Relaxed structures from a DFT study of the reaction Si2Cl6* → 2 SiCl3* on Si-terminated tetragonal MoSi2(112) precovered with 19.4 Mo per nm²

They can include metastable forms and reference structures, such as a clean host or a free molecule. Learned potentials proposed many of the starting structures, and made any amorphous part.

A slab (Mo48Si60), relaxed in rev-vdW-DF2 with the first 48 atoms held:
108
Lattice="12.8556 0 0 -3.222 9.6417 0 0 0 30" pbc="T T F"
Si 3.178 3.18 6
Si 9.606 3.18 6
Si -0.039 6.394 6
Si 6.389 6.394 6
Si 3.172 9.608 6
Si 9.6 9.608 6
Si 5.609 2.397 6.673
Si 12.036 2.397 6.673
Si 2.392 5.611 6.673
Si 8.82 5.611 6.673
Si -0.825 8.825 6.673
Si 5.603 8.825 6.673
Mo 1.581 1.583 7.321
Mo 8.009 1.583 7.321
Mo 4.793 4.797 7.321
Mo 11.22 4.797 7.321
Mo 1.576 8.011 7.321
Mo 8.004 8.011 7.321
Si 3.982 0.769 7.968
Si 10.41 0.769 7.968
Si 0.765 3.983 7.968
Si 7.193 3.983 7.968
Si 3.977 7.197 7.968
Si 10.404 7.197 7.968
Si 3.196 3.199 8.641
Si 9.624 3.199 8.641
Si -0.02 6.413 8.641
Si 6.407 6.413 8.641
Si 3.191 9.627 8.641
Si 9.619 9.627 8.641
Mo 5.597 2.385 9.289
Mo 12.024 2.385 9.289
Mo 2.38 5.599 9.289
Mo 8.808 5.599 9.289
Mo -0.836 8.813 9.289
Mo 5.591 8.813 9.289
Si 1.57 1.571 9.937
Si 7.997 1.571 9.937
Si 4.781 4.785 9.937
Si 11.209 4.785 9.937
Si 1.564 7.999 9.937
Si 7.992 7.999 9.937
Si 4 0.787 10.609
Si 10.428 0.787 10.609
Si 0.784 4.001 10.609
Si 7.212 4.001 10.609
Si 3.995 7.215 10.609
Si 10.423 7.215 10.609
Mo 3.184 3.183 11.276
Mo 9.611 3.188 11.271
Mo -0.025 6.405 11.296
Mo 6.39 6.402 11.258
Mo 3.185 9.602 11.28
Mo 9.607 9.625 11.274
Si 5.602 2.372 11.888
Si 12.015 2.39 11.935
Si 2.371 5.586 11.94
Si 8.802 5.607 11.903
Si -0.834 8.815 11.93
Si 5.583 8.8 11.912
Si 8.011 8.028 12.521
Si 1.579 1.606 12.593
Si 8.025 1.567 12.577
Si 4.803 4.776 12.566
Si 11.221 4.813 12.561
Si 1.596 8.024 12.59
Mo 4.017 0.791 13.211
Mo 10.427 0.805 13.229
Mo 0.775 4.019 13.247
Mo 7.227 3.998 13.164
Mo 3.997 7.183 13.237
Mo 10.413 7.243 13.226
Si -0.001 0.003 13.931
Si 6.383 6.395 13.932
Si 3.184 3.188 13.951
Si 9.567 3.175 13.954
Si -0.019 6.434 14.003
Si 3.206 9.564 13.954
Si 5.806 2.364 14.475
Si 8.78 5.716 14.542
Si 5.599 8.78 14.555
Si -0.799 8.86 14.622
Si 11.974 2.469 14.686
Si 2.465 5.605 14.701
Mo 11.132 4.92 15.115
Mo 8.005 8.119 15.073
Mo 8.059 1.434 15.241
Mo 1.5 1.653 15.225
Mo 4.987 4.675 15.159
Mo 1.626 8.061 15.235
Mo 3.96 1.365 15.938
Mo 7.616 3.94 15.968
Mo 10.48 0.754 16.075
Mo 0.771 4.125 16.092
Mo 4.294 6.983 16.088
Mo 10.289 7.263 16.167
Mo 10.174 3.15 16.649
Mo 7.255 6.272 16.632
Mo 0.127 0.014 16.73
Mo 3.133 3.965 16.72
Mo -0.179 6.499 16.827
Mo 3.087 9.55 16.762
Mo 5.871 2.426 17.026
Mo 5.456 8.828 17.098
Mo -0.416 8.959 17.065
Mo 2.161 6.329 17.333
Mo -0.334 2.249 17.377
Mo 9.506 5.437 17.531
